Computed values

Task: estimate the SCAN result for As substituting for S in Zn3SSe2 (space group P3m1) (1 in 4) (remark: doubtful).
Answer: total magnetic moment per cell 0.445 μ_B and max. atomic spin moment m<sub>s</sub> 0.103 μ_B

Q: What does GGA-PBEsol give for Si substituting for Sb in In3PAsSb (space group Imm2) (1 in 5) (remark: doubtful)?
A: The total magnetic moment per cell is 0.230 μ_B and the max. atomic spin moment m<sub>s</sub> is 0.019 μ_B.

Task: estimate the r²SCAN result for P substituting for O (next to 1 Si) in Mg4SnSiO8 (space group F-43m) (12.5% P).
Answer: total magnetic moment per cell 1 μ_B and max. atomic spin moment m<sub>s</sub> 0.377 μ_B

Q: What does PBE+D3(BJ) give for Bi_Se in hexagonal VWS2Se2 (space group P-6m2, No. 187) (1-in-8 replacement) (remark: doubtful)?
A: The total magnetic moment per cell is 0.545 μ_B.

Q: What does PBE+U give for a cobalt-on-copper substitution (CoCu) in cubic copper(I) oxide (space group Pn-3m) (1/16 substitution)?
A: The total magnetic moment per cell is 2.001 μ_B and the max. atomic spin moment m<sub>s</sub> is 2.089 μ_B.

Q: What does DFT-LDA give for a gallium-on-cadmium substitution (GaCd) in trigonal Cd<sub>2</sub>ZnCl<sub>6</sub> (space group P-3m1) (25% Ga doping) (remark: doubtful)?
A: The total magnetic moment per cell is 0.472 μ_B and the max. atomic spin moment m<sub>s</sub> is 0.153 μ_B.

Q: What does GGA-PBEsol give for a gold-on-magnesium substitution (AuMg) in rhombohedral MgScGaO<sub>4</sub> (space group R3m) (1/4 substitution)?
A: The total magnetic moment per cell is 0.978 μ_B and the max. atomic spin moment m<sub>s</sub> is 0.428 μ_B.

Task: estimate the PW91 result for a zinc-on-aluminum substitution (ZnAl) in cubic aluminium fluoride (11.1% Zn doping) (remark: doubtful: a missing or small moment may come from starting with too little spin, or none).
Answer: total magnetic moment per cell 0.000 μ_B and max. atomic spin moment m<sub>s</sub> 0.000 μ_B

Task: estimate the GGA-PBEsol result for a neutral oxygen self-interstitial (O<sub>i</sub>) in rhombohedral nickel(II) oxide (space group R-3m) (28-atom supercell).
Answer: total magnetic moment per cell 0.001 μ_B and max. atomic spin moment m<sub>s</sub> 1.219 μ_B

Q: What does DFT-LDA give for neutral ruthenium on the cobalt site (RuCo) in trigonal RuIrCo (space group P3m1) (27-atom supercell) (remark: doubtful)?
A: The total magnetic moment per cell is 4.992 μ_B.

Task: estimate the r²SCAN result for an aluminum-on-silicon substitution (AlSi) (site 1 of 2) in monoclinic Ge<sub>3</sub>Si<sub>3</sub>N<sub>8</sub> (space group C2) (1/6 substitution).
Answer: total magnetic moment per cell 1 μ_B and max. atomic spin moment m<sub>s</sub> 0.087 μ_B

Q: What does PBE+U give for a neutral vacant zinc site (VZn) in zinc oxide (36-atom supercell) (remark: doubtful: the moment doesn't fit the electron count, so bands are partly filled on this k-mesh)?
A: The total magnetic moment per cell is 1.839 μ_B and the max. atomic spin moment m<sub>s</sub> is 0.254 μ_B.

Task: estimate the TPSS result for a neutral vacant silicon site (VSi) (site 1 of 2) in monoclinic silica (space group P2<sub>1</sub>) (36-atom supercell).
Answer: total magnetic moment per cell 4 μ_B and max. atomic spin moment m<sub>s</sub> 0.770 μ_B

Q: What does MS2 give for a neutral vacant boron site (VB) in a sheet of boron nitride (32-atom supercell)?
A: The total magnetic moment per cell is 3 μ_B and the max. atomic spin moment m<sub>s</sub> is 0.582 μ_B.

Q: What does r2SCAN+rVV10 give for neutral selenium on the iodine site (SeI) in orthorhombic antimony selenoiodide (space group Pnma) (24-atom supercell)?
A: The total magnetic moment per cell is 1 μ_B and the max. atomic spin moment m<sub>s</sub> is 0.310 μ_B.

Task: estimate the GGA-PBE result for a nitrogen-on-oxygen substitution (NO) in zircon-type ZrSiO<sub>4</sub> (1/24 substitution).
Answer: total magnetic moment per cell 1 μ_B and max. atomic spin moment m<sub>s</sub> 0.520 μ_B